Simulation summary

Task: estimate the r²SCAN+rVV10 result for tetrakis(dimethylamido)hafnium adsorbed on a full inhibitor layer of (dimethylamino)dimethyl(3,3,3-trifluoropropyl)silane (bound by SiMe2(C2H4CF3)(NMe2) → SiC6H13NF3* + CH3*; 1.3 per nm²) on bare (110) face of tungsten (cell footprint 1.48 nm²) (remark: the inhibitors move aside, over an unknown barrier).
Answer: shortest distance from the molecule's H to an inhibitor's H 1.99 Å, height of the precursor's Hf above the undisturbed layer's top heavy atom -1.7 Å and net Bader charge of the adsorbed molecule 0.00 e

Q: What does r²SCAN+rVV10 give for tetrakis(dimethylamido)hafnium adsorbed on a full inhibitor layer of octylphosphonic acid (bound by OctPO3H2 → PC8H18O3* + ½ H2; 5.7 per nm²), less one molecule per cell, on bare (0001) face of ruthenium (cell footprint 1.57 nm²) (remark: the reference layer relaxed to a lower form)?
A: The shortest distance from the molecule's H to an inhibitor's H is 2.08 Å, the height of the precursor's Hf above the undisturbed layer's top heavy atom is 0.9 Å and the net Bader charge of the adsorbed molecule is 0.01 e.

Q: What does r²SCAN+rVV10 give for tetraisopropoxohafnium adsorbed on a full inhibitor layer of acetic acid (bound by AcOH → C2H3O2* + ½ H2; 6.7 per nm²) on bare (111) face of copper (cell footprint 1.48 nm²)?
A: The shortest distance from the molecule's H to an inhibitor's H is 2.11 Å, the height of the precursor's Hf above the undisturbed layer's top heavy atom is 3.6 Å and the net Bader charge of the adsorbed molecule is 0.01 e.

Task: estimate the r²SCAN+rVV10 result for tetrakis(dimethylamido)molybdenum adsorbed on a full inhibitor layer of acetic acid (bound by AcOH + OH* → C2H3O2* + H2O; 5.4 per nm²), less one molecule per cell, on a-Al₂O₃ (7.2 OH/nm²) (cell footprint 1.11 nm²) (remark: a state may have taken a lower form of the layer; one patch of a glass that a learned potential made; the reference layer relaxed to a lower form; the slab has a lower form).
Answer: shortest distance from the molecule's H to an inhibitor's H 2.04 Å, height of the precursor's Mo above the undisturbed layer's top heavy atom 1.2 Å and net Bader charge of the adsorbed molecule 0.03 e